DFT results

| formula | symmetry | case | theory | remark | result | expt. |
|---|---|---|---|---|---|---|
| monoclinic NaPr2NbO6 | P21/c, monoclinic | - | r2SCAN | - | formation energy -3.2 eV/atom | - |
| CaCu2Zn9 | I41/amd | - | RPBE | −0.90 eV on another face | CO adsorption energy using the revised PBE functional of Hammer, Hansen and Nørskov -0.34 eV | - |
| (010)-oriented orthorhombic Tl2Cu2SnTe4 surface | Fmm2, orthorhombic | - | r2SCAN+rVV10 | - | specific surface energy 0.3 J/m2 | - |
| (107)-oriented tetragonal Nb2W3 surface | I4/mmm, tetragonal | - | r2SCAN | - | specific surface energy 3.2 J/m2 | - |
| orthorhombic YWN2 | Pnma, orthorhombic | neutral N vacancy (VN) | r2SCAN | - | net moment change per monovacancy (ΔM_vac) 0.00 μB | - |
| Sr2NiMoO6 | I4/m | (100) surface | r2SCAN | - | VBM depth below vacuum 5.6 eV | - |
| Ca2IrO4 | P-62m | - | r2SCAN | the magnetic order is undecided | maximum magnetic moment on an individual atom 0.45 μB; saturation magnetization 0.05 T; abs(P(E_F)) 41 %; energy advantage of parallel spin alignment over the best alternative arrangement -4 meV per magnetic atom | - |
| (010)-oriented orthorhombic Ti2VO4 surface | Fdd2, orthorhombic | - | r2SCAN+U+rVV10 | - | VBM depth below vacuum 4.0 eV | - |
| rhombohedral Ba15Zr4Ti12GeO48 | R3m, rhombohedral | no spin | HSE06 | - | calculated band-gap energy 3.7 eV | - |
| BaBiO2(NO3) | Cm | - | r2SCAN+rVV10 | - | cell volume per atom 16 A^3/atom | - |
| rhombohedral BiMg2FeO6 | R3, rhombohedral | - | r2SCAN+rVV10 | - | formation energy -2.0 eV/atom | - |
| cubic Ir2BeGa | Fm-3m, cubic | element: Be | r2SCAN, harmonic | - | RMS displacement of Be along one axis at 298 K (r2SCAN) 0.095 Å | - |
| B1 NbC | - | - | r2SCAN | - | resistivity ρ at 300 K 23 μΩ-cm | resistivity 35 μΩ cm (cubic (A1)) |
| pyrochlore Y2Hf2O7 | Fd-3m, cubic | - | r2SCAN | - | ρ_calc 7.51 g/cm3; formation energy ΔE_cp relative to the most competing phases 34 meV/atom; cohesive energy (E_coh) 7.55 eV/atom | - |
| hexagonal Sc2(SeO3)3 | P63/m, hexagonal | - | G0W0 with the Bethe-Salpeter equation (from r2SCAN) | - | lowest direct exciton energy (G0W0+BSE) 6.17 eV; calculated excitonic binding energy entering the optical bandgap 1.06 eV | - |
| VW4Mo4 | Fmmm | (001) surface | r2SCAN | - | work function 4.6 eV | - |